rev-vdW-DF2 gives a 4-atom Co cluster on CH<sub>3</sub>-terminated Si(111), with one CH<sub>3</sub> per top-layer Si atom (lowest-energy geometry found, no chemical reaction with the support) (remark: the same calculation in r2SCAN+rVV10 missed its lab check; may include a change of the surface itself; an atom lies within the surface; the lowest form lies wholly beneath the top layer; its magnetic state differs between methods; the flat form isn't level) a per-atom dissociation energy of the supported cluster into isolated adatoms of 0.70 eV, a detachment energy of one atom to an isolated adatom of 1.17 eV, an E<sub>form</sub> per atom (vs. bulk metal) of 0.85 eV, an E<sub>b</sub> = (E<sub>slab</sub> + n E<sub>atom</sub> − E<sub>cluster</sub>/slab)/n of 4.32 eV and a fragmentation energy into adsorbed clusters of 2 and 2 atoms of 1.91 eV. GGA-PBEsol predicts that manganese on the zirconium site at the prism-plane a-type edge dislocation in zirconium (Zr) (space group P6<sub>3</sub>/mmc) (b = 1/3⟨11-20⟩, line direction [0001], slip plane (1-100), one defect per 10.2 Å of dislocation line) has a Mn nearest-neighbour distance in bulk of 3.08 Å, a Löwdin charge of Mn in the bulk of 0.61 e and a Hirshfeld μ(Mn), bulk site of 3.45 Bohr magnetons. PBE0-D3(BJ)/SMD//B3LYP-D4 gives the aqueous cleavage of the Si-B bond of SiH2(OH)-BH3⁻ (a cluster model of boron-doped silicon) by water (helped by H3PO4) (reactants plus 3 explicit H2O, etchant conc. 1 M, direct non-adduct route) (remark: this method missed its lab check) a free energy of the pre-reaction complex with respect to the isolated reactants at 25 °C of 7.5 kJ/mol, a free energy of TS1 (H transfer) relative to isolated reactants at 25 °C of 64.7 kJ/mol, a G(intermediate) − G(separated reactants) with the bond still intact at 25 °C of 13.5 kJ/mol, a relative Gibbs free energy of transition state 2 vs. separated reactants, Si–O bond forming and Si–B bond breaking, at 25 °C of 32.7 kJ/mol and a Gibbs free energy change from the separated reactants to the product complex at 25 °C of -57.4 kJ/mol. r2SCAN on r2SCAN+rVV10 geometries predicts that an unsupported 10-cation-layer slab model of the (10-10) surface of α-Ga<sub>2</sub>O<sub>3</sub> (corundum, R-3c) (indexed in a 5.0 × 5.0 × 13.4 Å basis, double-sided H<sub>2</sub>O adsorption, 3 per side per 67 Å² cell) (remark: the same calculation in r2SCAN+rVV10 missed its lab check) has a surface formation energy (mean of both faces, relative to the crystal and free H2O at 0 K) of 0.5 J/m2 and an E<sub>ads</sub> per H<sub>2</sub>O on the clean slab (negative if exothermic) of -1.743 eV. RPBE gives a 5-atom Sb cluster on bare ZrN(100) (lowest form found, unreacted with the surface) (remark: the same calculation in r2SCAN+rVV10 missed its lab check; the program warned about an electronic state; the flat form isn't level) a detachment energy of one atom to an isolated adatom of -0.30 eV. HSE06 hybrid DFT gives Sc-site Nb (NbSc) in C-type scandia (substitutional site 8a, coordination number 6 with O ligands, mean bond length at the site 2.12 Å) a d<sub>min</sub>(Nb–O), q = +2 of 1.99 Å, an off-centre displacement of the Nb atom at charge +2 of 0.00 Å, a d<sub>min</sub>(Nb–O), q = 0 of 2.13 Å, an off-centre displacement of the Nb atom at charge 0 of 0.00 Å, a d<sub>min</sub>(Nb–O), q = -1 of 2.24 Å and an off-centre displacement of the Nb atom at charge -1 of 0.01 Å. r2SCAN-D4//rev-vdW-DF2 predicts that solid Re(C5HMe4)O3 (C5HMe4 has SMILES Cc1c(C)c(C)[cH-]c1C) (molecular crystal, space group P21/c) (remark: the same calculation in rev-vdW-DF2 missed its lab check on differences between like compounds; melting and decomposition are ignored; this method overstates metal-organics' vapor pressures, on average over tenfold) has a log₁₀(P<sub>sat</sub>/Pa) at 25 °C of -3.5, a log₁₀(P<sub>sat</sub>/Pa) at 125 °C of 1.5, a log₁₀(P<sub>sat</sub>/Pa) at 175 °C of 3.1, a log₁₀(P<sub>sat</sub>/Pa) at 225 °C of 4.4 and a T<sub>sub</sub>(P<sub>vap</sub> = 1 Torr) of 416 K. r2SCAN meta-GGA predicts that a Zn atom (bonded to 5 O; 3.94 Å from the defect) at interstitial H (charge -1; as H on metal; nearest metals Ga at 1.6 Å, In at 2.0 Å, In at 3.1 Å, In at 3.3 Å and In at 3.4 Å) in amorphous In-Ga-Zn oxide (In:Ga:Zn = 4:1:1) (remark: such values missed their lab check; a learned potential made the glass; usually not the lowest form at this charge; includes a lasting rearrangement of the glass) has a ⁶⁷Zn quadrupole coupling C_Q (eQV_zz/h) of 16.3 MHz and a η<sub>Q</sub> of 0.80. DFT-LDA predicts that layered hexagonal (held flat) AlN with Mg on 8.33% of the cation sites and Hf on 8.33% of the cation sites (clamped to the wurtzite phase's (0001) plane at -2% biaxial strain, one quasi-random Al40Mg4Hf4N48 cell) (remark: not checked against measurements) has a ΔE vs. wurtzite film of 450.0 meV per formula unit. r2SCAN ΔSCF on r2SCAN+rVV10 geometries predicts that a surface O atom (bonded to 2 Hf, and to Si of the adsorbate; 0.1 Å above the adsorbate-free surface's top heavy atom) beside reacted SiF4 (split into F3Si (on Hf and O) and F (on Hf)) on clean (001)-oriented monoclinic HfO<sub>2</sub> surface (θ = 0.95 nm⁻²) (remark: its lab check passed, but had no case like this; the surface is metastable, as it has a lower form; other products may be lower) has an O 1s core ionization energy (relative to the vacuum level of the surface with no adsorbate, calibrated using one experimental peak) of 538.06 eV, an O 1s binding energy shift relative to the substrate peak of 2.01 eV, an initial-state component of the O 1s binding energy shift with respect to the substrate line of 1.03 eV and a core-hole screening contribution to the O 1s BE shift relative to the substrate signal of 0.98 eV. PBEsol on r2SCAN geometries gives Li migration by the vacancy mechanism in Ti2CN (space group I41/amd) (an ordered alloy, on Ti's site, paired with a vacancy of Ti) (remark: the same calculation in r2SCAN missed its lab check) an activation energy of diffusion at a fixed vacancy concentration of 4.01 eV. LAK on r2SCAN geometries gives a Ga atom (bonded to 5 O at 1.84 to 2.22 Å) in amorphous oxide with a metal composition of In:Ga:Zn = 2:3:1 (undefected host, quenched structure no. 7) (remark: such values missed their lab check; a learned potential made the glass) a ⁷¹Ga quadrupolar coupling constant C_Q of 29.3 MHz. r2SCAN meta-GGA predicts that an additional S atom in a-WSi<sub>2</sub> (in one cell, at the most stable site, with nearby atoms W 2.34, W 2.40, W 2.40, Si 2.41 Å away, without zero-point energy) (remark: not checked against measurements; a most stable site has a host atom moved to another place, and a lower one may have been missed; a learned potential made the glass) has a solution energy E<sub>sol</sub> at the lowest-energy site (per atom, referenced to triplet S<sub>2</sub> gas) of -0.87 eV. r2SCAN+rVV10 predicts that a C atom (bonded to N and 4 Ti of the surface) of reacted CF (split into C (on N and Ti) and F (on Ti)) on bare TiN(100) (coverage 0.86 per nm²) (remark: other products may be lower) has a distance from adsorbate C to the bonded surface N atom of 1.32 Å, a shortest C(adsorbate)–Ti(surface) bond length of 2.43 Å, a longest adsorbate–surface C–Ti bond of 2.46 Å and a z − z(top heavy atom of the adsorbate-free surface) of 1.1 Å. ωB97X-D3(BJ) predicts that the prereaction complex for the insertion RuF5(g) + SiCl2(g) → Ru(SiCl2F)F4(g) (quartet PES) has a S − S(separated reactants) at 298 K and 1 bar of -167.4 J/(mol K), a length of the extra ruthenium-chlorine bond connecting the two reaction partners of 2.32 Å, a Mayer bond order for the additional inter-reactant Ru-Cl bond of 0.82, a net charge of the first reactant fragment from Hirshfeld population analysis of -0.08 e and a net spin population (α − β) on the first reactant moiety of 2.90. r2SCAN with a full core hole predicts that an O atom (neighbours Ga at 1.86 Å (which has 4 O), Ga at 1.98 Å (5 O), In at 2.19 Å (6 O)) in amorphous oxide with a metal composition of In:Ga:Zn = 2:1:1 (melt-quench model no. 6, without defects, 1 eV smearing, energy calibration from the experimental ZnO peak position) (remark: such values missed their lab check; a learned potential made the glass) has an O K-edge onset energy (σ = 0.25 Mb) of 532.25 eV, a centre of gravity of the oxygen K-edge X-ray absorption spectrum over 528–548 eV of 538.51 eV, an oxygen K-edge absorption peak energy (1st of 3 peaks) of 533.8 eV, an energy of the 2nd of 3 peaks in the O K-edge XANES of 539.9 eV and an O K-edge XANES peak position (peak 3 of 3) of 546.6 eV. r2SCAN ΔSCF on r2SCAN+rVV10 geometries gives a Ta atom (in C8H24N4Ta; bonded to 4 N, and to Ge of the surface) of the adsorbed product of the step Ta(NMe2)5 → Ta(NMe2)4* + NMe2* on bare Ge(100), with buckled dimers (p(2×2)) (coverage 0.78 per nm²) (remark: its lab check passed, but had no case like this; its calibration, in a metal, may not carry over; the product may have lower forms; less sure, as electrons probably drifted into a level that the hole pulls down; less sure for a transition metal in a compound) a Ta 4f7/2 core ionization energy (relative to the vacuum level of the surface with no adsorbate, calibrated using one experimental peak) of 29.65 eV. PBEsol + Kubo-Greenwood gives a random distribution of interstitial oxygen in cobalt monosilicide (CoSi) (space group P2<sub>1</sub>3) (defect-to-lattice-site ratio 6.2:100, initial spin moments aligned parallel, no thermal displacements, directional average, majority and minority spin channels as parallel resistors) (remark: not checked against measurements; spin mixing could raise it; unreliable and perhaps mostly an artifact, as the method gives even the perfect crystal a sizable resistivity; the host has few or slow carriers, so it may be off severalfold) an electrical resistivity in the T → 0 limit of 438 μΩ-cm and a residual electrical resistivity normalized by defect concentration of 70 μΩ cm per % of sites. r2SCAN+rVV10 gives the clean NiAl(110) surface with an adsorbed Sn_3 cluster (lowest-energy 3D or upright configuration) a shortest Sn-Sn bond length in the cluster of 2.81 Å, a shortest distance to a surface Ni atom of 2.49 Å, a Bader net charge on the supported cluster (positive = electron-deficient) of -0.06 e, a cluster net spin magnetic moment from Hirshfeld analysis of 0.2 Bohr magnetons and an adhesion energy from a single-point free-cluster reference at the supported geometry (positive if bound) of 5.17 eV. rev-vdW-DF2 predicts that the surface step Zr(C<sub>2</sub>H<sub>5</sub>)F<sub>3</sub>* → ZrF<sub>3</sub>* + C<sub>2</sub>H<sub>5</sub>* on Al-terminated ZrAl<sub>3</sub>(110) with the D0₂₃ structure (remark: this method puts whole depositions too far uphill) has a Δ<sub>r</sub>E for separately adsorbed species of 0.54 eV. r2SCAN meta-GGA gives interstitial I in Ti2N (space group P42/mnm) (most stable site, I next to 8 Ti and 3 N, host Ti/N displaced off the lattice sites, I taken from I2 gas) (remark: not checked against measurements; the lowest interstitial has a host atom off its site, which may take a high barrier to reach; in the undisturbed crystal it would dissolve less, bind to vacancies more strongly and perhaps move faster; the small cell strains the interstitial, raising its energy) a solution energy without ZPE correction of 6.84 eV and a dissolution energy including zero-point vibrational energy of 6.87 eV. harmonic transition-state theory on optB88-vdW//rev-vdW-DF2 gives the reaction Al(CH3)3* → Al(CH3)2* + CH3* on Al/Sc-terminated Al3Sc(111) precovered with 2.5 (MeCp) per nm² (2.03 nm² cell) (remark: the same calculation in rev-vdW-DF2 missed its lab check on clean surfaces' barriers; the surface itself rearranges; the layer rearranges into a higher form than its reference, and a lower one may exist; may include a further rebuilding of the surface; any barrier to entering the layer is left out) a log10 of the reactive sticking probability at 300 °C, assuming no blocking by the layer of -5.0. PBEsol on HSE06 geometries predicts that the Zn-Sn pair (ZnGa–SnGa) in IGZO (InGaZnO<sub>4</sub>) (space group P2/m) (S = 1/2 center in charge state +1, symmetry close to C1, host with ordered rows of Ga and Zn) has a N↑ − N↓ summed over all Ga atoms of -0.01 electrons, a N↑ − N↓ summed over all In atoms of 0.00 electrons, a N↑ − N↓ summed over all O atoms of 0.91 electrons, a N↑ − N↓ summed over all Sn atoms of 0.00 electrons and a N↑ − N↓ summed over all Zn atoms of 0.10 electrons. r2SCAN ΔSCF predicts that a Zn atom (with a share of the trapped electrons; neighbours O at 1.98, 2.01 and 2.09 Å; nearest metal Ga at 2.46 Å; 1.54 Å from the defect) at an O vacancy (charge 0; the missing O was bonded to 1 Ga and 2 Zn; nearest metals Ga at 1.5 Å, Zn at 1.5 Å, Zn at 1.9 Å, Ga at 3.0 Å and Zn at 3.3 Å) in amorphous GaZnO_x (Ga/Zn = 1/2) (remark: not checked against measurements; a learned potential made the glass) has an E<sub>B</sub>(Zn 2p) − ⟨E<sub>B</sub>(Zn 2p, defect-free film)⟩ of -0.07 eV.